Simulation summary

We ran rev-vdW-DF2//r2SCAN+rVV10 on the reaction O-H* + O-BCl2* → (O)2BCl* + HCl (later ligand exchange; following O-H* + BCl3 → O-BCl2* + HCl; the grafted B is bonded to one O and one OH of the surface) on amorphous InGaZnO4 surface with an OH density of 6.9 nm⁻² (1.16 nm² simulation cell) (remark: not checked against measurements; one patch of a glass that a learned potential made; the initial surface has a lower form) and found that its reaction energy (to the separated products) is 0.43 eV and its reaction energy (to the adsorbed products, before desorption) is -0.03 eV.
We ran transition-state theory on rev-vdW-DF2//r2SCAN+rVV10 on the reaction HfCp(NMe2)3 → Hf(C5H5)(NMe2)2* + NMe2* (HfCp(NMe2)3 = (cyclopentadienyl)tris(dimethylamido)hafnium) at a full inhibitor layer of benzaldehyde (bound by benzaldehyde → C7H5O* + ½ H2; 2.5 per nm²) on clean Ru(0001) surface (10 Pa gas pressure, 1.57 nm² cell) (remark: not checked against measurements; no saddle was found; the inhibitors move aside, over an unknown barrier; the product can fall back, so it assumes a further step that takes 1 s; the products lie above the transition state; with estimated vibrations) and found that its log10 of the net rate per site in s⁻¹, ignoring competing reactions (150 °C) is -38.9, its log10 of the net rate per site in s⁻¹, ignoring competing reactions (250 °C) is -35.4 and its log10 of the net rate per site in s⁻¹, ignoring competing reactions (350 °C) is -33.0.
We ran DFT (r2SCAN) on the V_Ga-V_N associate in GaN (q = 0) (remark: such values missed their lab check, which had only other elements) and found that its initial-state Ga 2p binding-energy shift from the perfect crystal (one atom 4.0 Å from the defect's centre) is -0.63 eV.
We ran r2SCAN+rVV10 on a polar o-phase (Pca21) HfO2 (110) film with 8 layers of metal ions and vacuum on both sides (bulk P along [001], NH-substituted surfaces (3 O replaced per 36 Å² on each)) (remark: not checked against measurements) and found that its effective coordination number in cation layer 1 (counted from the surface, mean of both faces) is 5.3, its effective coordination number in cation layer 2 (counted from the surface, mean of both faces) is 5.9, its effective coordination number in cation layer 3 (counted from the surface, mean of both faces) is 6.8 and its effective coordination number in cation layer 4 (counted from the surface, mean of both faces) is 6.7.
When a surface O atom (bonded to H and 2 Al; donating an H bond to O; 2.5 Å below the adsorbate-free surface's top heavy atom) beside the adsorbed product of the step O-H* + HfCl4 → O-HfCl3* + HCl on OH-terminated amorphous Al2O3 (7.2 OH nm⁻²) (surface concentration Γ = 0.90 nm⁻²) is calculated with r2SCAN+rVV10 (remark: one small patch, and a learned potential made the glass; the surface is metastable, as it has a lower form; the product may have lower forms), the bond length O-H is 1.00 Å, the bond length O-Al is 1.80 Å and the hydrogen-bond length from H to its acceptor (donated to O) is 1.69 Å.
We ran harmonic transition-state theory on RPBE//rev-vdW-DF2 on Al(Me-amd)I2* → AlI2* + Me-amd* on Al/Sc-terminated Al3Sc(111) (Me-amd: N,N'-dimethylacetamidinate) (remark: an adsorbate has partly split; DFT didn't follow the whole path) and found that its log10 of the forward rate constant in s⁻¹ (200 °C) is -0.6, its log10 of the forward rate constant in s⁻¹ (300 °C) is 1.5 and its log10 of the forward rate constant in s⁻¹ (400 °C) is 3.0.
We ran PBE0-D3(BJ)//ωB97X-D3(BJ) on an intermediate of the gas-phase ligand exchange Cu(iPr-amd) + BH3 → CuH + BH2N(C(CH3)(NCH(CH3)2))(CH(CH3)2) (singlet, with both the old and the new bonds; iPr-amd: N,N'-diisopropylacetamidinate) (remark: not checked against measurements) and found that its enthalpy at 298 K relative to the separated reactants is -270.2 kJ/mol.
When a V_Ti center in anatase TiO2 (charge -1, spin 1/2, about Cs symmetry, nucleus: Ti with 6 O at 1.85 to 2.04 Å, 2.04 Å from the atom with the most spin) is calculated with hybrid DFT (HSE06) (remark: this charge is never the stable one; the state is in doubt), the net p spin on the atom (in its PAW sphere) is -0.003 electrons and the net d spin on the atom (in its PAW sphere) is -0.018 electrons.